{"compound": "I-42d CdSiAs2(110) on I-42d MgSiAs2(110)", "method": "r2SCAN+rVV10 with dielectric-dependent hybrid r2SCAN band edges", "remark": "not checked against measurements", "valence band discontinuity ΔEv (positive if higher in CdSiAs2) [eV]": 0.46, "conduction band discontinuity ΔEc (positive if higher in CdSiAs2) [eV]": 0.03}
{"compound": "film of PdSb2 (100) on Ni3Sn4 (001)", "method": "r2SCAN+rVV10", "W_sep [J m⁻²]": 1.32, "minimum atom–atom distance between film and substrate [Å]": 2.46, "ΔΦ (PdSb2 relative to Ni3Sn4) [eV]": 0.28}
{"compound": "P21/m HfS3(001) on P42/mnm TiO2(110)", "method": "r2SCAN+rVV10 with HSE06 band edges", "valence band discontinuity ΔEv (positive if higher in HfS3) [eV]": 1.49, "conduction band discontinuity ΔEc (positive if higher in HfS3) [eV]": 0.05}
{"compound": "P-4m2 HgCdTe2(001) [zincblende (100)] on P63/mmc BN(0001)", "method": "r2SCAN+rVV10 with HSE06 band edges", "valence band discontinuity ΔEv (positive if higher in HgCdTe2) [eV]": 1.89, "conduction band discontinuity ΔEc (positive if higher in HgCdTe2) [eV]": -3.19}
{"compound": "Zn (0001) on top of YTaO4 (−111)", "method": "r2SCAN+rVV10", "remark": "this method failed a lab check: a work of adhesion's change between two substrates", "W_sep [J m⁻²]": 0.47, "work of adhesion (lesser of the work of separation and twice the metal surface energy) [J m⁻²]": 0.47, "Young's contact angle [deg]": 101}
{"compound": "film of Ti2InN (0001) on AgAlS2 (110)", "method": "r2SCAN+rVV10", "minimum atom–atom distance between film and substrate [Å]": 2.37, "dipole potential step across the interface [eV]": 0.07}
{"compound": "largely disordered Zr3Os on a-Al2O3, with 4.5 O/nm² at the interface", "method": "r2SCAN", "remark": "a learned potential made the glass", "metal work function after separation from the dielectric [eV]": 3.503}
{"compound": "NiSi3P4 (102) covered by Ti2AlN (0001)", "method": "r2SCAN+rVV10 with HSE06 band edges", "remark": "this method failed a lab check: a barrier's change between two metals on one substrate", "φBn [eV]": 0.38, "φBp [eV]": 0.53}